crystal	method	remark	result
V atom in place of W in an isolated WS2 monolayer (2H polytype) with both in-plane lattice constants expanded by 2%	rev-vdW-DF2	-	most stable charge with Fermi level in mid gap -1 e
SH substituting for Se in freestanding monolayer 2H-WSe2	r2SCAN+rVV10	-	most stable charge with Fermi level in mid gap 1 e
Al adatom on freestanding monolayer 1T-PtS2	dielectric-dependent range-separated hybrid r2SCAN	-	most stable charge with Fermi level in mid gap 0.00 e; highest stable charge 2 e; lowest stable charge -1 e
an adatom of Sb on free-standing monolayer 2H-MoS2	rev-vdW-DF2	-	most stable charge with Fermi level in mid gap 0.00 e
interstitial atom of H sitting inside the free-standing InSe monolayer	dielectric-dependent range-separated hybrid r2SCAN	-	most stable charge with Fermi level in mid gap 1 e; highest stable charge 1 e; lowest stable charge -1 e
interstitial atom of Se sitting inside the free-standing Janus 2H-WSSe monolayer	dielectric-dependent range-separated hybrid r2SCAN	-	most stable charge with Fermi level in mid gap 0.00 e; highest stable charge 2 e; lowest stable charge -1 e
sulfur ad-atom on a single freestanding sheet of 2H-phase MoSe2	dielectric-dependent range-separated hybrid r2SCAN	-	most stable charge with Fermi level in mid gap 0.00 e; only stable charge 0.00 e
vacancy of B beside an adatom of H in free-standing monolayer h-BN	DFT-HSE06	a charge is only barely stable	most stable charge with Fermi level in mid gap -1 e; highest stable charge 0.00 e; lowest stable charge -2 e
an adatom of H on free-standing monolayer 1T-PtSe2	rev-vdW-DF2	-	most stable charge with Fermi level in mid gap 0.00 e
P_S in free-standing puckered monolayer GeS	rev-vdW-DF2	-	most stable charge with Fermi level in mid gap -1 e
Sn-substitutional Ag in freestanding ML 1T-SnS2	dielectric-dependent range-separated hybrid r2SCAN	-	most stable charge with Fermi level in mid gap 0.00 e; highest stable charge 1 e; lowest stable charge -2 e
S_Se substitutional impurity in unsupported 2D penta-PdSe2	dielectric-dependent range-separated hybrid r2SCAN	-	most stable charge with Fermi level in mid gap 0.00 e; only stable charge 0.00 e